## gaseous Mo(C5Me5)(NtBu)Cl2, from the crystal with space group P212121, 4 formula units per primitive cell
r2SCAN on an unrelaxed geometry taken from a crystal results
energy of the S = 3/2 state relative to the S = 1/2 state: 320 kJ/mol